{"formula": "SrInAlSe4", "sg": "P4/nbm", "xc": "DFT-PBEsol", "enthalpy of formation [eV per atom]": -1.12}
{"formula": "TiMoS2Te2", "sg": "P-6m2", "case": "+1.5% (0001) biaxial strain", "xc": "rev-vdW-DF2", "total magnetic moment per atom [μ_B/atom]": 0.04}
{"formula": "CaInCl6", "sg": "Fm-3m", "xc": "DFT (LDA)", "theoretical VBM–CBM gap [eV]": 0.00}
{"formula": "CrRu", "sg": "Pm-3m", "xc": "PET-OMat-S (machine-learned potential)", "cell volume per atom [Å³/atom]": 13.4}
{"formula": "Cs4Ca2Cl4IBr3", "sg": "Amm2", "xc": "DFT-PBEsol", "cell volume per atom [Å³/atom]": 37.2}
{"formula": "TiGeO4", "sg": "I4_1/amd", "xc": "SCAN+rVV10", "electron band mass [m_0]": 2.96}
{"formula": "Mg3Cu3Sb4", "sg": "P-43m", "xc": "r2SCAN+D3(BJ)", "DOS within ~0.2 eV of E_F [states/eV per atom]": 0.414}
{"formula": "NaLaNiCuAs2", "sg": "P-6m2", "case": "+0.8% biaxial strain in the (0001) plane", "xc": "DFT-HSE06", "theoretical VBM–CBM gap [eV]": 0.00}
{"formula": "wurtzite zinc telluride", "case": "+1% [11-20] uniaxial strain", "xc": "Stillinger-Weber (force field)", "energy relative to the unstrained structure [meV atom⁻¹]": 0.499, "axial stress under uniaxial loading (tensile positive) [GPa]": 0.579}
{"formula": "AuSnSb", "sg": "F-43m", "xc": "DFT-r2SCAN", "Fermi-surface average of v_F [10⁵ m/s]": 6.584, "Hill-averaged shear modulus G_H [GPa]": 7.17, "VRH Young's modulus [GPa]": 20.84, "elastic stiffness c11 [GPa]": 103.1, "elastic stiffness c12 [GPa]": 60.23, "elastic stiffness c44 [GPa]": 2.69}
{"formula": "WPd2Pt", "sg": "I4/mmm", "case": "+3% (001) biaxial strain", "xc": "EAM (force field)", "cell volume per atom [Å³/atom]": 15.9}
{"formula": "Ni2AuZn", "sg": "P4/mmm", "case": "at 2.5 GPa", "xc": "MVS", "DOS within ~0.2 eV of E_F [states/eV per atom]": 0.822, "Fermi-surface average of v_F [10⁵ m/s]": 2.968, "near-E_F spin polarization [%]": -73.67, "maximum local spin moment [μB]": 0.355}
{"formula": "LaMnSbO6", "sg": "P312", "case": "biaxially strained by +2% in the (0001) plane, cell otherwise fixed", "xc": "mBEEF", "theoretical VBM–CBM gap [eV]": 2.50}
{"formula": "PdN2F14", "sg": "I4/m", "case": "+4.5% (001) biaxial strain", "xc": "DD-RSH-CAM", "theoretical VBM–CBM gap [eV]": 9.67}
{"formula": "Na2GaH5", "sg": "P4/mmm", "xc": "SCAN", "theoretical minimum direct band gap [eV]": 1.030}
{"formula": "MnCoZn4", "sg": "Immm", "xc": "DFT-PBEsol", "remark": "without LO-TO splitting", "ω_max(Γ) [1/cm]": 264}
{"formula": "AuHg2GaTe4", "sg": "I-4", "xc": "DFT-PBEsol", "Hill-averaged shear modulus G_H [GPa]": 16.38, "VRH Young's modulus [GPa]": 44.11, "elastic stiffness c11 [GPa]": 61.15, "elastic stiffness c12 [GPa]": 40.96, "elastic stiffness c13 [GPa]": 41.66, "elastic stiffness c33 [GPa]": 59.64}
{"formula": "Hf2GaN", "sg": "R-3m", "case": "-1.5% uniaxial deformation along [11-20], cell otherwise fixed", "xc": "DFT-PBEsol", "DOS within ~0.2 eV of E_F [states/eV per atom]": 0.335, "Fermi-surface average of v_F [10⁵ m/s]": 5.231, "energy relative to the unstrained structure [meV atom⁻¹]": 3.559, "axial stress under uniaxial loading (tensile positive) [GPa]": -5.035}
{"formula": "C3S8", "sg": "P-1", "case": "at p = 3 GPa", "xc": "HSE06+D3(BJ)", "theoretical VBM–CBM gap [eV]": 1.88}
{"formula": "tantalum(IV) carbide", "sg": "Cmcm", "xc": "DFT-r2SCAN", "theoretical density [g/cm^3]": 12.99, "average nearest-neighbor distance [Å]": 2.185, "a [Å]": 3.119, "b-axis length [Å]": 10.29, "c-axis lattice parameter [Å]": 3.074, "⟨d⟩ from the C site to its 2 NNs [Å]": 2.187, "measured": "TaC (cubic, Fm-3m): density = 14.4 g/cm³ (theoretical)"}
{"formula": "rutile-type iridium(IV) oxide", "case": "under +4.5% shear between [110] and [001]", "xc": "HISS", "theoretical VBM–CBM gap [eV]": 0.00, "measured": "unstrained IrO2 (rutile, P42/mnm): band gap = 0 eV (metallic, no gap)"}
{"formula": "cesium tetrathioarsenate", "sg": "I-43m", "xc": "r2SCAN+D3(BJ)-ATM", "directional harmonic mean hole mass ⟨1/m_h*⟩⁻¹ [m_0]": 2.605}
{"formula": "stannite CZGeS", "sg": "I-42m", "case": "under +1.5% shear between [001] and [100]", "xc": "DFT-PBEsol", "energy at which optical absorption first reaches 10 per micrometre [eV]": 1.519, "optical reflectance for 589 nm light [%]": 26.78, "refractive index at a wavelength of 589 nm": 2.969, "extinction coefficient at 589 nm": 0.684, "refractive index at a wavelength of 193 nm": 2.442, "extinction coefficient at 193 nm": 1.943, "measured": "unstrained Cu2ZnGeS4 (phase not stated): refractive index = 2.65 (at 886 nm, at photon energy 1.4 eV)"}
{"formula": "RbMgCuTe2", "sg": "I-4m2", "case": "+1% [110] uniaxial strain", "xc": "DD-RSH-CAM", "theoretical VBM–CBM gap [eV]": 3.11}